First-principles data

Q: What does LAK on r2SCAN geometries give for an O atom (bonded to 1 In and 3 Zn at 1.92 to 2.22 Å) in a-InZnO (In:Zn = 1:2) (non-defective cell, melt-quench realization 6) (remark: such values missed their lab check; a learned potential made the glass)?
A: The ¹⁷O quadrupolar coupling constant C_Q is -1.97 MHz.

Q: What does r2SCAN give for an O atom (bonded to 1 In and 2 Ga; to 1 In and 3 Ga without the defect; 3.13 Å from the defect) at an O vacancy (charge 0; the missing O was bonded to 3 Ga; nearest metals Ga at 1.5 Å, Ga at 2.0 Å, Ga at 2.1 Å, In at 3.5 Å and Ga at 3.7 Å) in amorphous In-Ga oxide (In:Ga = 1:5) (remark: such values missed their lab check; a learned potential made the glass)?
A: The ¹⁷O quadrupolar coupling constant C_Q is 3.48 MHz and the quadrupole asymmetry parameter η is 0.78.

Task: estimate the LAK on r2SCAN geometries result for an O atom (bonded to 1 In and 2 Ga at 1.84 to 2.24 Å) in a-InGaZnO (In:Ga:Zn = 3:2:1) (non-defective cell, melt-quench realization 6) (remark: such values missed their lab check; a learned potential made the glass).
Answer: ¹⁷O quadrupolar coupling constant C_Q 4.64 MHz

Task: estimate the HSE06 on r2SCAN geometries result for an O atom (bonded to 1 In, 1 Ga and 1 Zn; 2.54 Å from the defect) at an O vacancy holding one H (charge +1; as H on metal; the missing O was bonded to 2 In and 2 Ga; nearest metals Ga at 1.9 Å, Ga at 2.2 Å, In at 2.4 Å, In at 2.4 Å and Zn at 3.5 Å) in a-InGaZnO (In:Ga:Zn = 2:3:1) (remark: such values missed their lab check; a learned potential made the glass).
Answer: ¹⁷O quadrupolar coupling constant C_Q 2.94 MHz

Q: What does LAK on r2SCAN geometries give for an O atom (bonded to 2 Ga and 1 Zn; 2.85 Å from the defect) at interstitial H (charge -1; as H on metal; nearest metals Zn at 1.7 Å, Ga at 1.8 Å, Ga at 2.7 Å, Zn at 2.8 Å and Zn at 3.0 Å) in a-GaZnO (Ga:Zn = 1:2) (remark: such values missed their lab check; a learned potential made the glass; usually not the lowest form at this charge; includes a lasting rearrangement of the glass)?
A: The ¹⁷O quadrupolar coupling constant C_Q is 5.58 MHz.

Task: estimate the r2SCAN with semicore states result for an O atom (bonded to 3 In and 1 Ga at 1.86 to 2.29 Å) in a-InGaZnO (In:Ga:Zn = 1:2:1) (non-defective cell, melt-quench realization 8) (remark: such values missed their lab check; a learned potential made the glass).
Answer: ¹⁷O quadrupolar coupling constant C_Q 1.70 MHz

Task: estimate the LAK on r2SCAN geometries result for an O atom (bonded to 1 In and 3 Ga; 3.52 Å from the defect) at an O vacancy (charge 0; the missing O was bonded to 2 Ga; nearest metals Ga at 1.6 Å, Ga at 1.7 Å, Ga at 2.6 Å, In at 3.3 Å and In at 3.5 Å) in a-InGaO (In:Ga = 1:2) (remark: such values missed their lab check; a learned potential made the glass).
Answer: ¹⁷O quadrupolar coupling constant C_Q 2.61 MHz

Q: What does LAK on r2SCAN geometries give for an O atom (bonded to 3 Ga; 2.24 Å from the defect) at interstitial H (charge -1; as H on metal; nearest metals Ga at 1.7 Å, Ga at 1.9 Å, Ga at 2.7 Å, Ga at 3.3 Å and Ga at 3.4 Å) in a-GaZnO (Ga:Zn = 5:1) (remark: such values missed their lab check; a learned potential made the glass; usually not the lowest form at this charge)?
A: The ¹⁷O quadrupolar coupling constant C_Q is 5.21 MHz.